DFT results

crystal  space group  theory  result
Ni2AuGa  Fm-3m  PBEsol  volume 13 Å³ per atom
SrSnTeO6  P312  PBE0-1/3  theoretical band gap 6.4 eV
Cr2MoSi  Ama2  MACE-MPA-0 (machine-learned potential)  volume 13 Å³ per atom
Fe8Co3Ni  C2/m, monoclinic  PBEsol  mean distance from Co to its 8 nearest neighbours 2.427 Å; mean distance from Ni to its 8 nearest neighbours 2.437 Å